When a neutral Zr antisite on the Bi site (ZrBi) in Bi2 Ti1 Zr6 (space group P31m) (27-atom host supercell) is calculated with r2SCAN, the density of states within about 0.4 eV of the Fermi level is 0.807 states/eV per atom. We ran LDA on C-site N (N$_\text{C}$) (site 2 of 3) in C3 Ta2 Ti1 V3 (space group P3m1) (doped with 16.7% nitrogen) and found that its density of states within about 0.4 eV of the Fermi level is 0.622 states/eV per atom. We ran r2SCAN on Co-site Pt (PtCo) in Co1 Ir1 Ru2 (space group P$\bar{6}$m2) (doped with 25% platinum) and found that its density of states within about 0.4 eV of the Fermi level is 0.983 states/eV per atom, its spin polarisation near the Fermi level is 1.08 % and its largest spin moment on one atom is 1.632 μB. We ran SG4 on Ga1 Rh1 Zn2 (space group P4/mmm) and found that its density of states within about 0.4 eV of the Fermi level is 0.401 states/eV per atom. We ran r2SCAN+D3(BJ) on Nb2 S5 Te3 V2 (space group Pm) and found that its density of states within about 0.4 eV of the Fermi level is 0.330 states/eV per atom, its spin polarisation near the Fermi level is -36.06 % and its largest spin moment on one atom is 1.439 μB. We ran r2SCAN on Mo-site Nb (NbMo) in A15 Mo$_{3}$Pt (site fraction 1/24) and found that its density of states within about 0.4 eV of the Fermi level is 0.965 states/eV per atom. When Hf6 Pd1 Sb1 (space group Pm$\bar{3}$) is calculated with LAK, the density of states within about 0.4 eV of the Fermi level is 0.861 states/eV per atom. When Cd substituting for Pd (site 2 of 2) in NaPd3Ge2 (space group Imma) (1 in 18) is calculated with PBEsol, the density of states within about 0.4 eV of the Fermi level is 0.265 states/eV per atom. We ran WC on Ir-site Pt (PtIr) in Ge2 Ir3 Sc3 Si1 (space group P31m) (site fraction 1/9) and found that its density of states within about 0.4 eV of the Fermi level is 0.385 states/eV per atom. We ran BEEF-vdW on Ta-site Nb (Nb$_\text{Ta}$) in Mo2 Ta1 V1 W4 (space group P$\bar{4}$m2) (site fraction 1/4) and found that its density of states within about 0.4 eV of the Fermi level is 0.481 states/eV per atom. When neutral Ne in an interstitial position (Ne$_\text{i}$) in Ag6 Cu1 (space group R$\bar{3}$) (28-atom host supercell) is calculated with r2SCAN, the density of states within about 0.4 eV of the Fermi level is 0.250 states/eV per atom. When Hf1 Nb2 O8 Ti1 (space group Imm2) is calculated with HISS, the density of states within about 0.4 eV of the Fermi level is 0.293 states/eV per atom. We ran r2SCAN on a neutral Al vacancy (next to 1 Al and 2 Ge) in La2Al2Ge (space group Cmcm) (30-atom cell) and found that its density of states within about 0.4 eV of the Fermi level is 0.645 states/eV per atom. When Mo-site Au (AuMo) (6-fold site) in Mo5 Si3 (space group C2/c) (site fraction 1/20) is calculated with HSE06, the density of states within about 0.4 eV of the Fermi level is 0.470 states/eV per atom. We ran HSE06 on a neutral B interstitial in Mg3Ir2RhIn3 (space group P-62m) (27-atom cell) and found that its density of states within about 0.4 eV of the Fermi level is 0.314 states/eV per atom. When a neutral V vacancy in AgTlVF6 (space group F-43m) (36-atom cell) is calculated with r2SCAN, the density of states within about 0.4 eV of the Fermi level is 0.665 states/eV per atom, the spin polarisation near the Fermi level is -18.41 %, the net spin moment of the cell is 1.009 μB and the largest spin moment on one atom is 0.238 μB. We ran r2SCAN-L on N1 Zn1 Zr2 (space group R$\bar{3}$m) and found that its density of states within about 0.4 eV of the Fermi level is 0.474 states/eV per atom. When Sb substituting for Sn in MgCo2Sn (space group P4/mmm) (1 in 8) is calculated with PBEsol, the density of states within about 0.4 eV of the Fermi level is 0.698 states/eV per atom. We ran rVV10 on S-site As (AsS) (site 2 of 7) in S7 Sn3 Te1 Ti1 (space group P3m1) (site fraction 1/21) and found that its density of states within about 0.4 eV of the Fermi level is 0.439 states/eV per atom. We ran SOGGA on Ge-site Si (SiGe) (site 1 of 3) in Ge4 La2 Ni3 Pt1 (space group C222) (site fraction 1/12) and found that its density of states within about 0.4 eV of the Fermi level is 0.615 states/eV per atom. When a neutral Zr interstitial (Zr$_\text{i}$) in Hf1 S6 Ta1 Zr1 (space group P312) (27-atom host supercell) is calculated with rVV10, the density of states within about 0.4 eV of the Fermi level is 0.438 states/eV per atom. When a neutral missing Au atom (VAu) in Au2 Ca1 Sr2 (space group P4/mbm) (40-atom host supercell) is calculated with HISS, the density of states within about 0.4 eV of the Fermi level is 0.500 states/eV per atom. We ran r2SCAN+SOC on a neutral missing Pt atom (VPt) (site 2 of 3) in Pd3 Pt5 (space group P4/mmm) (32-atom host supercell) and found that its density of states within about 0.4 eV of the Fermi level is 1.374 states/eV per atom. When Al11 Cd1 Co2 Ni4 Pt6 (space group Cm) is calculated with r2SCAN (remark: not the ground state), the density of states within about 0.4 eV of the Fermi level is 0.326 states/eV per atom, the spin polarisation near the Fermi level is -6.94 % and the largest spin moment on one atom is 1.536 μB. When Sb substituting for As (4-fold site) in Ca2TiRh4As3 (space group P-4m2) (1 in 9) is calculated with r2SCAN, the density of states within about 0.4 eV of the Fermi level is 0.586 states/eV per atom. We ran r2SCAN+SOC on Pd2 Sc1 Zn3 (space group P6/mmm) and found that its density of states within about 0.4 eV of the Fermi level is 0.524 states/eV per atom. When Nb substituting for Mo in MoAgCl6 (space group R-3) (1 in 4) is calculated with PBEsol, the density of states within about 0.4 eV of the Fermi level is 0.395 states/eV per atom, the spin polarisation near the Fermi level is 68.86 %, the net spin moment of the cell is 2.998 μB and the largest spin moment on one atom is 0.838 μB. When Be substituting for Co in CoPt3 (space group Pm-3m) (1 in 8) is calculated with HSE06, the density of states within about 0.4 eV of the Fermi level is 0.562 states/eV per atom, the spin polarisation near the Fermi level is -1.86 % and the largest spin moment on one atom is 2.519 μB. When a neutral Ta interstitial (Ta$_\text{i}$) in Pt1 Ta1 Te5 (space group P2$_{1}$/m) (28-atom host supercell) is calculated with BEEF-vdW, the density of states within about 0.4 eV of the Fermi level is 0.347 states/eV per atom. We ran PBEsol on C-site P (PC) in Au1 C2 Nb4 Si1 (space group P$\bar{6}$m2) (site fraction 1/8) and found that its density of states within about 0.4 eV of the Fermi level is 0.514 states/eV per atom. We ran r2SCAN+rVV10 on a neutral missing Ti atom (VTi) (8-fold site) in Mn1 Rh2 Ti3 (space group P4/mmm) (24-atom host supercell) and found that its density of states within about 0.4 eV of the Fermi level is 0.433 states/eV per atom. We ran r2SCAN+rVV10 on a neutral missing Ag atom (VAg) in Ag1 Co1 Zr4 (space group P4/mmm) (24-atom host supercell) and found that its density of states within about 0.4 eV of the Fermi level is 0.696 states/eV per atom, its spin polarisation near the Fermi level is -3.21 %, its net spin moment of the cell is 4.413 μB and its largest spin moment on one atom is 1.519 μB.